Simulation summary

formula & symmetry & case & functional & remark & result \\
\hline
Sn$_{2}$CGe & R3m & - & PBEsol & - & density of states N(E) averaged over approximately E$_{F}$ ± 0.2 eV 0.172 states/eV per atom \\
ZrMoN2 & P-3m1 & +1.5% biaxial strain in the (0001) plane, other dimensions held & PBEsol & doubtful & density of states N(E) averaged over approximately E$_{F}$ ± 0.2 eV 0.353 states/eV per atom \\
InBSF4 & F-43m & on the lattice of InBSeF4 & r²SCAN & doubtful & density of states N(E) averaged over approximately E$_{F}$ ± 0.2 eV 0.097 states/eV per atom \\
RuCu & P-6m2 & - & PBEsol & - & density of states N(E) averaged over approximately E$_{F}$ ± 0.2 eV 1.240 states/eV per atom; mean Fermi velocity ⟨v$_{F}$⟩ 3.659 10⁵ m/s \\
Sn2SiGe3 & Imm2 & -0.5% biaxial strain in the (001) plane & LDA & - & density of states N(E) averaged over approximately E$_{F}$ ± 0.2 eV 0.029 states/eV per atom; E$_{strained}$ − E$_{unstrained}$ 0.452 meV per atom; avg. in-plane stress (+ = tension) -0.585 GPa \\
eta2-AlCu & C2/m & started as P-1 & PBEsol & - & density of states N(E) averaged over approximately E$_{F}$ ± 0.2 eV 0.216 states/eV per atom \\
HfVN$_{2}$ & P4/mmm & -3.6% uniaxial strain along [100] & LDA & not the ground state & density of states N(E) averaged over approximately E$_{F}$ ± 0.2 eV 0.783 states/eV per atom; mean Fermi velocity ⟨v$_{F}$⟩ 4.152 10⁵ m/s; maximum spin magnetic moment on a single atom 0.001 μB \\
TlInSSe & P4/mmm & +3.6% biaxial strain in the (100) plane & PW91 & - & density of states N(E) averaged over approximately E$_{F}$ ± 0.2 eV 0.552 states/eV per atom; mean Fermi velocity ⟨v$_{F}$⟩ 6.645 10⁵ m/s; E$_{strained}$ − E$_{unstrained}$ 14.60 meV per atom; avg. in-plane stress (+ = tension) 2.408 GPa \\